avogadrite (potassium tetrafluoroborate); r²SCAN; elastic tensor component C11: 37.5 GPa; elastic tensor component C12: 22.7 GPa; elastic tensor component C13: 12.5 GPa; elastic tensor component C22: 34.9 GPa; elastic tensor component C23: 11.6 GPa; elastic tensor component C33: 47.6 GPa